{"formula": "polar orthorhombic (Pca21) Hf0.25Zr0.75O2", "case": "stress-free, one quasi-random Zr24Hf8O64 cell", "xc": "r2SCAN+rVV10", "CN_eff(Hf)": 6.8, "average length of bonds to Hf [Å]": 2.134, "CN_eff(Zr)": 6.8, "average length of bonds to Zr [Å]": 2.146, "CN_eff(O)": 3.4, "average length of bonds to O [Å]": 2.142}
{"formula": "tetragonal (P42/nmc) Hf0.25Zr0.75O2 with uncompensated vacancies on 3.12% of the O sites", "case": "stress-free, one quasi-random Zr24Hf8O62 cell", "xc": "r2SCAN+rVV10", "CN_eff(Hf)": 6.5, "average length of bonds to Hf [Å]": 2.135, "CN_eff(Zr)": 6.5, "average length of bonds to Zr [Å]": 2.157, "CN_eff(O)": 3.3, "average length of bonds to O [Å]": 2.150}
{"formula": "RP-phase Ba3Hf2O7", "case": "(001)-oriented film under +2% biaxial strain, space group I4/mmm", "xc": "r2SCAN+rVV10", "remark": "not checked against measurements; functionals give different space groups", "CN_eff(Hf)": 6, "maximum atomic displacement of Hf relative to its ideal position [Å]": 0.03, "maximum atomic displacement of O relative to its ideal position [Å]": 0.04}
{"formula": "Pbca-HfO2 (antipolar orthorhombic polymorph)", "case": "epitaxial constraint: polar phase (011), biaxial strain -1%, orientation chosen by lowest energy for this phase", "xc": "r2SCAN+rVV10", "CN_eff(Hf)": 6.9, "average length of bonds to Hf [Å]": 2.128, "CN_eff(O)": 3.5, "average length of bonds to O [Å]": 2.126}